Computed values

Within RPBE, a freestanding sheet of VSSe in P3m1, no. 156 (3 monolayers) is found to have a density of states within about 0.2 eV of the Fermi level of 0.762 states/eV per atom. Within PBEsol, Ge₂N₂O in Cmc2₁, no. 36 is found to have a shear modulus (Hill average) of 59.88 GPa and a Young's modulus (Hill average) of 143.1 GPa. Within rSCAN, a neutral N monovacancy (next to 1 Al and 3 Ga) in ordered Ga₀.₅Al₀.₅N in P3m1, no. 156 (32-atom supercell) (remark: doubtful) is found to have a net spin moment of the cell of 0.125 μB and a largest spin moment on one atom of 0.018 μB. A neutral Al antisite on the Sb site in ordered AlAs₀.₅Sb₀.₅ in R3m, no. 160 (supercell size: 28 atoms, reference: pure elements) was studied in MACE-MPA-0 (machine-learned potential), where its formation energy equals 1.7 eV. Within PBEsol, the (001) surface plane of ordered FeGe₀.₅Si₀.₅ in P2₁, no. 4 (4.5 Å thick film) is found to have a density of states within about 0.2 eV of the Fermi level of 0.725 states/eV per atom, a spin polarisation near the Fermi level of -32.08 % and a largest spin moment on one atom of 1.995 μB. Within rSCAN, a neutral In monovacancy (site 2 of 4) in In₂GaAsSb₂ in Pm, no. 6 (supercell size: 24 atoms, reference: pure elements) (remark: doubtful: it includes the strain energy of another functional's geometry) is found to have a formation energy of 3.1 eV. A neutral Mo monovacancy in CrMoCN in P6̄m2, no. 187 (32-atom supercell) was studied in PBEsol, where its density of states within about 0.4 eV of the Fermi level equals 0.378 states/eV per atom. Within PBEsol, the (001) surface plane of scheelite-type sodium perrhenate (5.8 Å thick film) is found to have a surface energy of 0.2 J/m2. A neutral S antisite on the Ta site in a sheet of ZrTaS₄ (36-atom supercell) was studied in PBEsol, where its work function equals 5.4 eV. A neutral Li monovacancy in LiIn in Pm3̄m, no. 221 (32-atom supercell) was studied in PBEsol, where its density of states within about 0.4 eV of the Fermi level equals 0.312 states/eV per atom. A neutral Ta monovacancy in perovskite KTO (35-atom supercell) was studied in r²SCAN, where its net spin moment of the cell equals 5 μB and its largest spin moment on one atom equals 0.572 μB. Within MACE-MPA-0 (machine-learned potential), SrCaBrCl₃ in R3m, no. 160 is found to have a bulk modulus of 34 GPa.